Simulation summary

H2 as a molecular interstitial in an amorphous InGaZnO4 model obtained by cooling at 270 K ps⁻¹, EF at the conduction band minimum, H2 gas reservoir, average for sites adjoining voids; HISS (remark: a learned potential made the glass; not checked against measurements); formation energy of the 0 charge state without dissociation of H2: 0.11 eV
AlHCl adsorbed on Mo(110); r2SCAN+rVV10//rev-vdW-DF2 (remark: the same calculation in rev-vdW-DF2 missed its lab check; some starts fell apart, so it may be short-lived); formation energy referenced to solid aluminum and HCl gas: -3.02 eV
adsorbed Ru(C2H4)Cl(CO)3 on Ru(0001); optB88-vdW//rev-vdW-DF2 (remark: the same calculation in rev-vdW-DF2 missed its lab check; a ligand is bound by another atom than usual; some starts fell apart, so it may be short-lived); ΔEf (vs. Ru(s), CH4(g), H2O(g), HCl(g), H2(g)): 3.23 eV